Simulation summary

orthorhombic RbLiGe2S5 (No. 17)
functional: DFT (r2SCAN)
ion-clamped dielectric constant (r²SCAN): 4.68

w-BN
functional: DFT (r2SCAN)
ion-clamped dielectric constant (r²SCAN): 4.46
measured: BN (zincblende, F-43m): electronic permittivity = 4.46 (300 K)

Na2PbI4 (I4/mmm)
functional: DFT (r2SCAN)
ion-clamped dielectric constant (r²SCAN): 4.91

tetragonal calcium cadmium nitride (Ca2CdN2) (No. 139)
functional: DFT (r2SCAN)
ion-clamped dielectric constant (r²SCAN): 6.59

tetragonal Tl2HgGeTe4 (No. 121)
functional: DFT (r2SCAN)
ion-clamped dielectric constant (r²SCAN): 14.16

defect chalcopyrite ZnAl2Se4
functional: DFT (r2SCAN)
ion-clamped dielectric constant (r²SCAN): 5.64

monoclinic TaOIBr (No. 12)
functional: DFT (r2SCAN)
ion-clamped dielectric constant (r²SCAN): 5.99

rhombohedral rubidium lead oxide (Rb2Pb2O3) (No. 166)
functional: DFT (r2SCAN)
ion-clamped dielectric constant (r²SCAN): 4.45

monoclinic barium sulfide (BaS2) (No. 15)
functional: DFT (r2SCAN)
ion-clamped dielectric constant (r²SCAN): 4.61

K2SO4 (P63mc)
functional: DFT (r2SCAN)
ion-clamped dielectric constant (r²SCAN): 2.11

trigonal bismuth indium telluride (BiInTe3) (No. 156)
functional: DFT (r2SCAN)
ion-clamped dielectric constant (r²SCAN): 13.36

BaAlO(BO3) (P212121)
functional: DFT (r2SCAN)
ion-clamped dielectric constant (r²SCAN): 2.72

tetragonal barium zirconium sulfide (Ba2ZrS4) (No. 139)
functional: DFT (r2SCAN)
ion-clamped dielectric constant (r²SCAN): 6.38

rhombohedral lanthanum indium sulfide (LaInS2) (No. 166)
functional: DFT (r2SCAN)
ion-clamped dielectric constant (r²SCAN): 7.18

Tl2TeS3 (Pnma)
functional: DFT (r2SCAN)
ion-clamped dielectric constant (r²SCAN): 8.98

orthorhombic sodium mercury arsenide (Na4HgAs2) (No. 71)
functional: DFT (r2SCAN)
ion-clamped dielectric constant (r²SCAN): 5.64

rhombohedral AlSbTe (No. 146)
functional: DFT (r2SCAN)
ion-clamped dielectric constant (r²SCAN): 6.58

Ta2O5 (I41/amd)
functional: DFT (r2SCAN)
ion-clamped dielectric constant (r²SCAN): 4.87
measured: Ta2O5 (phase not stated): electronic permittivity = 4.84 (from refractive index squared)

hexagonal cesium zinc arsenide (CsZnAs) (No. 194)
functional: DFT (r2SCAN)
ion-clamped dielectric constant (r²SCAN): 8.40

(NH4)2S4 (I-42d)
functional: DFT (r2SCAN)
ion-clamped dielectric constant (r²SCAN): 3.34

NaCl-type SrS
functional: DFT (r2SCAN)
ion-clamped dielectric constant (r²SCAN): 4.28
measured: electronic permittivity = 4.4 (rock-salt)

elpasolite K2LiInF6
functional: DFT (r2SCAN)
ion-clamped dielectric constant (r²SCAN): 2.09

monoclinic magnesium niobium nitride (Mg2NbN3) (No. 15)
functional: DFT (r2SCAN)
ion-clamped dielectric constant (r²SCAN): 9.39

rhombohedral sodium lutetium gold oxide (NaLu2AuO4) (No. 166)
functional: DFT (r2SCAN)
ion-clamped dielectric constant (r²SCAN): 4.47